Calculated properties

According to dielectric-dependent range-separated hybrid r²SCAN, P on B's site in free-standing monolayer h-BN has a q at E_F = E_VBM + E_g/2 of 0.00 e, a most positive stable charge state of 1 e and a minimum stable defect charge q_min of 0.00 e.